BaInAs (I41md, tetragonal)
functional: WC
density of states N(E) averaged over approximately E_F ± 0.2 eV: 0.366 states/eV per atom

TiVWGe6 (P2), -1.2% uniaxial strain along [010]
functional: PBE
density of states N(E) averaged over approximately E_F ± 0.2 eV: 0.459 states/eV per atom
elastic strain energy: 2.501 meV atom⁻¹
uniaxial stress σ (positive in tension): -4.147 GPa

Zr2SiGe (Immm, orthorhombic)
functional: PBE
density of states N(E) averaged over approximately E_F ± 0.2 eV: 0.447 states/eV per atom
average electron speed at the Fermi level: 4.189 10⁵ m/s

Au2O2Se (I4/mmm)
functional: PBEsol
remark: doubtful
density of states N(E) averaged over approximately E_F ± 0.2 eV: 0.808 states/eV per atom

Cd2InO (Cmcm)
functional: PBE
density of states N(E) averaged over approximately E_F ± 0.2 eV: 0.287 states/eV per atom

FeCoB2 (Pmn21, orthorhombic)
functional: PBE
density of states N(E) averaged over approximately E_F ± 0.2 eV: 0.602 states/eV per atom
degree of spin polarisation around E_F: -66.29 %
largest local magnetic moment (spin contribution): 1.257 μB

InBNAs (P3m1, trigonal)
functional: r²SCAN+rVV10
density of states N(E) averaged over approximately E_F ± 0.2 eV: 0.346 states/eV per atom

Hg2SeTe (R-3m), on the lattice of Pb2SeTe
functional: r2SCAN
density of states N(E) averaged over approximately E_F ± 0.2 eV: 0.689 states/eV per atom
average electron speed at the Fermi level: 4.572 10⁵ m/s

Cu3S2 (P4mm)
functional: PBEsol
density of states N(E) averaged over approximately E_F ± 0.2 eV: 0.601 states/eV per atom

CsHgSe (Cmcm, orthorhombic)
functional: PBE
density of states N(E) averaged over approximately E_F ± 0.2 eV: 1.115 states/eV per atom

Ni2GeSi (Pmc21), +0.5% biaxial strain in the (010) plane
functional: PBE
density of states N(E) averaged over approximately E_F ± 0.2 eV: 0.271 states/eV per atom
elastic strain energy: 0.485 meV atom⁻¹
average in-plane stress (tensile positive): 1.293 GPa

PdCuAuAl (F-43m, cubic), at 5 GPa
functional: PBE
density of states N(E) averaged over approximately E_F ± 0.2 eV: 0.317 states/eV per atom
average electron speed at the Fermi level: 11.08 10⁵ m/s

Ir2PtPdSi4 (Pm, monoclinic)
functional: optB86b-vdW
density of states N(E) averaged over approximately E_F ± 0.2 eV: 0.172 states/eV per atom

HfIn3N4 (Pm-3m, cubic), on the lattice of HfTi3N4
functional: WC
density of states N(E) averaged over approximately E_F ± 0.2 eV: 0.202 states/eV per atom

ThAu2 (P6/mmm, hexagonal)
functional: r²SCAN+rVV10
density of states N(E) averaged over approximately E_F ± 0.2 eV: 0.543 states/eV per atom
average electron speed at the Fermi level: 5.415 10⁵ m/s

Gd2CuO4 (I4/mmm)
functional: SCAN
remark: doubtful
density of states N(E) averaged over approximately E_F ± 0.2 eV: 0.100 states/eV per atom
degree of spin polarisation around E_F: -14.05 %